First-principles data

Within HISS, Ni on Y's site in cubic Y2O3 in Ia-3 (on the Y site with 6 O neighbours at a mean 2.28 Å, net spin 2 μB at charge -1 and 1 μB at charge -2, in a metastable form at charge -2) (remark: a lower electronic state was found; one vibration describes it poorly; such values missed their lab check) is found to have a Huang Rhys factor (charge -1, from the geometry of charge -2) of 81, an effective phonon energy (charge -1, along the -1/-2 configuration coordinate) of 22 meV, a Huang Rhys factor (charge -2, from the geometry of charge -1) of 86 and an effective phonon energy (charge -2, along the -1/-2 configuration coordinate) of 19 meV.
NbN in Fm$\bar{3}$m, No. 225 (under [100] uniaxial compressive stress) was studied in RPBE (remark: in r2SCAN the structure is unstable, or nearly so, even before it's strained), where its true compressive stress (at 12% compressive strain) equals 131.3 GPa, its true compressive stress (at 14% compressive strain) equals 169.7 GPa, its true compressive stress (at 16% compressive strain) equals 212.2 GPa, its true compressive stress (at 18% compressive strain) equals 257.4 GPa, its true compressive stress (at 20% compressive strain) equals 313.4 GPa and its true compressive stress (at 22% compressive strain) equals 365.0 GPa.
a single zinc adatom supported on monolayer PtSe$_{2}$ in the 1T phase was studied in rev-vdW-DF2 (remark: the same calculation in r2SCAN+rVV10 missed its lab check on barriers), where its hopping diffusion barrier in the easiest direction equals 0.026 eV.
The C$_\text{O}$–Ga$_\text{Zr}$ complex in monoclinic ZrO$_{2}$ in P2$_{1}$/c, No. 14 (charge +3, at a 3-fold site of O, C1 symmetry, local vibrational mode: the highest of 3, an asymmetric O-C-O stretch) was studied in r²SCAN (remark: its lab check passed, but had no case like this), where its harmonic wavenumber equals 1446 cm-1 and its harmonic wavenumber (¹³C in place of ¹²C at the defect's C) equals 1408 cm-1.
Within r²SCAN, a Ga atom (bonded to 4 O; 3.40 Å from the defect) at interstitial H (charge -1; as H on metal; nearest metals Zn at 1.6 Å, Zn at 1.8 Å, Ga at 3.1 Å, Ga at 3.1 Å and Zn at 3.3 Å) in amorphous Ga-Zn-O with Ga:Zn = 1:1 (remark: such values missed their lab check; a learned potential made the glass; usually not the lowest form at this charge) is found to have a quadrupole coupling C_Q of ⁷¹Ga of 21.0 MHz and a field-gradient asymmetry η of 0.64.
An ordered monolayer of the carboxylic acid C7H6O2 (R-COOH → RCOO* + ½ H2, R = phenyl) on uncoated ZrN(100) substrate (grafting density 3.18 molecules/nm², 1 per simulation cell) was studied in r²SCAN+rVV10 on rev-vdW-DF2 geometries (remark: this kind of calculation missed its lab check; such changes were mostly too negative), where its change in work function on coating equals -0.01 eV.
CH$_{2}$CH$_{2}$OH(ads) on Ru(0001) at a preadsorbed dmpd coverage of 1.3 nm⁻² (1.59 nm² cell, dmpd: 2,4-dimethylpentadienyl) was studied in rev-vdW-DF2, where its net Bader charge on the adsorbate equals -0.30 e, its work function change on adsorption equals -0.23 eV and its highest harmonic wavenumber of the adsorbate equals 3505 cm-1.
Within r²SCAN, a free-standing 1.35 nm thick (100) film of HfN in Fm-3m (6 atomic layers) is found to have a relaxed interlayer spacing (layers 1 and 2 from the top) of 2.232 Å, a relaxed interlayer spacing (layers 2 and 3 from the top) of 2.260 Å and a relaxed interlayer spacing (layers 3 and 4 from the top) of 2.248 Å.
Within harmonic transition-state theory on rev-vdW-DF2, Rh(acac)(CO)$_{2}$* → Rh(acac)(CO)* + CO* on Rh(111) with 6.4 CH$_{3}$ nm⁻² preadsorbed (1.57 nm² cell, acac: acetylacetonate) (remark: this method missed its lab check on clean surfaces' barriers; any barrier to entering the layer is left out; may be too fast, as any rise to the separated fragments isn't counted) is found to have a log10 of the reaction probability per collision from the gas (300 °C, if the layer doesn't block it) of 0.0.
Within harmonic transition-state theory on RPBE//rev-vdW-DF2, the surface reaction (CH3)2NNH2(ads) → N(CH3)2(ads) + NH2(ads) on PF3-covered Ir(111) (2.9 PF3 per nm²) (1.03 nm² of surface per periodic cell) (remark: any barrier to entering the layer is left out; may be too fast, as any rise to the separated fragments isn't counted) is found to have a log10 of the reaction probability per collision from the gas (300 °C, if the layer doesn't block it) of -4.5.
The reaction GaCl3(g) → GaCl2* + Cl* (dissociative adsorption; GaCl2 goes to the As atom and Cl to the Al atom) at two bonded surface atoms (bare Al and bare As) on pristine (110) facet of AlAs (simulation cell of area 1.36 nm²) was studied in r²SCAN+rVV10 (remark: the saddle may be that of another motion; charges from the smooth valence density), where its total Bader charge of the atoms that came from the gas (at the transition state) equals -0.90 e.
A Ga atom (bonded to 4 O at 1.80 to 1.90 Å) (the lower in coupling of 2 such) in amorphous In-Ga-O with In:Ga = 2:1 (quenched structure 4, no defects) was studied in r²SCAN (remark: such values missed their lab check; a learned potential made the glass), where its quadrupole coupling C_Q of ⁷¹Ga equals -18.3 MHz and its field-gradient asymmetry η equals 0.84.
Within r²SCAN ΔSCF, the B$_\text{N}$–N$_\text{B}$ complex in h-BN in P6$_{3}$/mmc, No. 194 (at the measured lattice, charge 0, atom: N with 2 B at 1.34 to 1.47 Å and 1 N at 1.43 Å, part of the defect) (remark: such values missed their lab check) is found to have a core-level N 1s binding-energy shift (relative to the perfect crystal) of 1.05 eV, an initial-state part of the N 1s shift (relative to the perfect crystal) of 1.23 eV and a final-state (screening) part of the N 1s shift (relative to the perfect crystal) of -0.18 eV.
Within PBEsol on HSE06 geometries, Al on Ga's site next to Be on Ga's site in β-Ga2O3 in C2/m (charge +1, spin 1, on the Ga site with 4 O at a mean 1.84 Å and the Ga site with 6 O at a mean 2.00 Å, about C1 symmetry, nucleus: O with 1 Be at 1.73 Å and 2 Ga at 1.93 to 2.13 Å, 2.67 Å from the atom with the most spin) is found to have an isotropic ¹⁷O hyperfine coupling a of -16.4 MHz, an axial ¹⁷O hyperfine coupling b (A∥ = a + 2b) of -42.8 MHz, a quadrupole coupling eQVzz/h of ¹⁷O of -5.52 MHz and a net spin on the atom (in its Voronoi cell) of 0.560 electrons.
An O atom (of a hydroxyl; neighbours In at 2.19 Å (which has 6 O), In at 2.26 Å (7 O), In at 2.26 Å (5 O); H at 0.977 Å; 0.98 Å from the defect) at interstitial H (charge -1; as a hydroxyl; nearest metals In at 2.4 Å, Ga at 2.6 Å, In at 2.6 Å, In at 2.7 Å and In at 2.8 Å) in amorphous In-Ga-O with In:Ga = 3:1 was studied in r²SCAN ΔSCF (remark: a learned potential made the glass; it may ionize in a larger cell; metals trap two of the electrons, and in HSE06 such forms are almost never as stable as charge +1; without the cell's charged background, about 0.2 eV higher per unit of positive charge), where its core-level O 1s binding-energy shift (relative to its element's mean in the defect-free film) equals 0.75 eV.
Within collision-limit rate theory on CCSD(T)//ωB97X-D3(BJ), the gas-phase ligand-exchange reaction ScH$_{2}$Cl + AlH$_{3}$ → ScH$_{3}$ + AlH$_{2}$Cl (remark: not checked against measurements; no saddle was found, and the real rate may be far lower; the pair may be trapped as a complex) is found to have a log10 of an upper bound on the rate constant in cm³ molecule⁻¹ s⁻¹ (100 °C, high-pressure limit) of -19.5, a log10 of an upper bound on the rate constant in cm³ molecule⁻¹ s⁻¹ (200 °C, high-pressure limit) of -17.3, a log10 of an upper bound on the rate constant in cm³ molecule⁻¹ s⁻¹ (300 °C, high-pressure limit) of -15.9 and a log10 of an upper bound on the rate constant in cm³ molecule⁻¹ s⁻¹ (400 °C, high-pressure limit) of -14.9.
Within LC-ωPBE-D3(BJ)/SMD//B3LYP-D4, HCl-induced splitting of YCl$_{2}$(H$_{2}$O)-OY(OH)$_{2}$(H$_{2}$O) (Y$_{2}$O$_{3}$ model cluster) at its Y–O bond under aqueous conditions (3 extra explicit H2O, [preassociated etchant] = 1 M, via initial coordination of the entering group to the metal) (remark: this method missed its lab check; the metal has fewer neighbors than in many solids, so may react far more easily than its film; the metal may hold too few waters; ωB97M-V's barriers on metals are below measured ones; forms with a further bridge, which can be much lower, were left out) is found to have a Gibbs energy barrier at 25 °C (largest rise from the reactants or any minimum reached first) of 48.6 kJ/mol and a log10 of the Eyring rate per bond in s⁻¹ (25 °C, 1 mol/L of preassociated etchant) of 4.3.
Within optB88-vdW//rev-vdW-DF2, *CH$_{3}$CH(CH$_{3}$)OH → *CH$_{3}$CH(CH$_{2}$)OH + *H over Pt(111) (remark: the same calculation in rev-vdW-DF2 missed its lab check) is found to have an activation barrier from the adsorbed reactant of 0.92 eV and an energy of the transition state relative to the gas-phase reactant of 0.11 eV.
vacancy-compensated Gd-doped HfO$_{2}$ in the antipolar Pbca structure, 6.25% Gd on cation sites, 1.56% V_O on O sites (Hf$_{30}$Gd$_{2}$O$_{63}$ SQS supercell, one configuration, matched to the polar phase's (111) plane at -3% biaxial strain, own lowest-energy orientation) was studied in r²SCAN+rVV10 (remark: not checked against measurements), where its energy relative to the polar Pca21 film equals -17.0 meV per formula unit.
an O vacancy near the interface of amorphous La2O3 on amorphous SiO2 (4.4 Å into the amorphous SiO2 from interface 1, at a site bonded to 2 Si) was studied in r²SCAN (remark: one site in one model; includes a wider rearrangement of the stack; not converged with the cell's size; an unsure charge correction; the same calculation in HSE06 missed its lab check), where its transition level above valence band of amorphous La2O3 (+2/+1) equals 1.28 eV and its transition level above valence band of amorphous La2O3 (+1/0) equals 1.92 eV.
A surface Hf atom (bonded to 6 O, and to Cl of the adsorbate; 1.4 Å below the adsorbate-free surface's top heavy atom; one of 4 alike) beside reacted WCl6 (split into Cl5W (on Hf and O) and Cl (on Hf)) on pristine ($\bar{1}$11) facet of m-HfO$_{2}$ (surface coverage 0.76 nm⁻²) was studied in PBEsol ΔSCF on r²SCAN+rVV10 geometries (remark: its lab check passed, but had no case like this; other products may be lower; less sure for a transition metal in a compound), where its core-level Hf 4f7/2 binding-energy shift (relative to the substrate's own line) equals -0.06 eV.
Within HSE, the point defect Sc$_\text{Al}$ in sapphire (Al$_{2}$O$_{3}$) (charge -1, spin 1/2, about C1 symmetry, nucleus: Sc with 6 O at 2.04 to 2.19 Å, part of the defect and with the most spin) (remark: transition-metal guests' couplings missed their lab check; the orbital term is left out, and may be large) is found to have an isotropic ⁴⁵Sc hyperfine coupling a of -62.1 MHz and an axial ⁴⁵Sc hyperfine coupling b (A∥ = a + 2b) of 39.7 MHz.
Al(CH3)2(Cp)* → Al(CH3)(Cp)* + CH$_{3}$* on the Al/Rh-terminated RhAl(110) surface was studied in harmonic transition-state theory on optB88-vdW//rev-vdW-DF2 (remark: the same calculation in rev-vdW-DF2 missed its lab check on barriers; an adsorbate's ring lies on the surface, and has nearly left its metal), where its log10 of the forward rate constant in s⁻¹ (200 °C) equals 11.2, its log10 of the forward rate constant in s⁻¹ (300 °C) equals 11.5, its log10 of the forward rate constant in s⁻¹ (400 °C) equals 11.7 and its log10 of the backward rate constant in s⁻¹ (300 °C, per site at unit coverages) equals 9.6.
Within r²SCAN, the chlorine-on-oxygen substitutional defect in InGaZnO$_{4}$ (amorphous) (O site coordinated by one Ga (1.90 Å), one Zn (2.13 Å) and two In (2.18, 2.25 Å) in the pristine host) (remark: a learned potential made the glass; not checked against measurements; one site in one model; includes a lasting rearrangement of the glass) is found to have a Fermi level, counted upwards from the conduction band minimum, at which the ion takes two electrons and parts into a neutral O vacancy and a distant ion (charge +1) of 0.75 eV.